Calculated properties

We ran PBE on Cs₂Sn₂Br₃I₃ (space group Pmmm, orthorhombic) (-1.5% biaxial strain parallel to (001)) and found that its longest distance from Cs to its first shell of neighbours is 4.487 Å and its strain normal to the (001) plane is 0.460 %.

When CsO (cesium peroxide) (space group Immm, orthorhombic) (+2% [001] uniaxial strain) is calculated with PBEsol, the longest distance from Cs to its first shell of neighbours is 3.107 Å and the mean transverse strain is -0.470 %.